Computed values

1. thallium on top of aluminum phosphide (001): r2SCAN with HSE06 band edges (remark: this method failed a lab check: a barrier's change between two contacts on one III–V crystal; this method failed a lab check: a barrier's change between two nitrides or other such compounds on Si or Ge) n-type barrier height 1.00 eV, p-type barrier height 1.26 eV
2. titanium ditelluride (0001) (P-3m1) on lead(II) oxide (100) (Pbcm): r2SCAN+rVV10 with HSE06 band edges (remark: this method failed a lab check: a barrier's change between two metals on one substrate) n-type barrier height 1.99 eV, p-type barrier height 0.91 eV
3. NiSi2 on Si(111), with segregated Sb: r2SCAN with HSE06 band edges (remark: this method failed its lab check) n-type barrier height 0.36 eV, p-type barrier height 0.76 eV
4. WB on InGaP2(001): r2SCAN with HSE06 band edges (remark: this method failed its lab check) n-type barrier height 0.89 eV, p-type barrier height 0.84 eV
5. chromium (110) in contact with baddeleyite-type zirconia (111): r2SCAN+rVV10 with HSE06 band edges n-type barrier height 0.95 eV
6. HfRh3 on 6H-SiC(000-1): r2SCAN with HSE06 band edges (remark: this method failed its lab check) n-type barrier height 1.18 eV, p-type barrier height 1.73 eV
7. a-Si0.6Sc0.4O1.8 deposited on germanium: r2SCAN with hybrid band edges (remark: a learned potential made the glass; this method failed its lab check) conduction band offset (CBO, Si0.6Sc0.4O1.8 relative to Ge) 3.606 eV, valence band offset (VBO, barrier for holes) 3.629 eV
8. PdCoO2 (0001) (R-3m) on calcium oxide (100) (Fm-3m): r2SCAN+rVV10 with HSE06 band edges (remark: this method failed a lab check: a barrier's change between two metals on one substrate) n-type barrier height 2.00 eV, p-type barrier height 3.31 eV
9. Pd5B2 on 6H-SiC(000-1): r2SCAN with HSE06 band edges (remark: this method failed its lab check) n-type barrier height 1.07 eV, p-type barrier height 1.84 eV
10. I4/mmm WSi2(101) on I-42d AgGaTe2(110): r2SCAN+rVV10 with HSE06 band edges (remark: this method failed a lab check: a barrier's change between two metals on one substrate) n-type barrier height 0.22 eV, p-type barrier height 0.84 eV
11. amorphous Si0.8Sc0.2O1.9 on GaN: r2SCAN with hybrid band edges (remark: a learned potential made the glass; this method failed a lab check: barrier for electrons) conduction band offset (CBO, Si0.8Sc0.2O1.9 relative to GaN) 4.155 eV
12. CuGa2 on top of silicon (100): r2SCAN with HSE06 band edges (remark: this method failed its lab check) n-type barrier height 0.67 eV, p-type barrier height 0.45 eV
13. YC2 on SiGe(001): r2SCAN with HSE06 band edges (remark: this method failed its lab check) n-type barrier height 0.24 eV, p-type barrier height 0.80 eV
14. indium (101) in contact with β-gallia-type alumina (100): r2SCAN+rVV10 with HSE06 band edges n-type barrier height 2.39 eV
15. 1L zirconium disulfide/purple plague (111): r2SCAN+rVV10 with HSE06 band edges (remark: this method failed a lab check: a barrier's change between two contacts, against spectra) n-type barrier height 0.333 eV, p-type barrier height 1.653 eV
16. gadolinium on top of indium arsenide (100): r2SCAN with HSE06 band edges (remark: this method failed a lab check: a barrier's change between two contacts on one III–V crystal; this method failed a lab check: a barrier's change between two nitrides or other such compounds on Si or Ge; 4f levels left out) n-type barrier height -0.67 eV, p-type barrier height 0.92 eV